| crystal | method | remark | activation energy for adatom exchange with a surface atom [eV] |
|---|---|---|---|
| single W adatom on the Cu(100) surface whose outermost layer is one-quarter Al | GGA-PBEsol | not checked against measurements; the adatom is metastable, as it's lower once it enters or rearranges the surface; probably depends on the cell's size; functionals disagree on its spin; the added element's arrangement is assumed | 0.323 |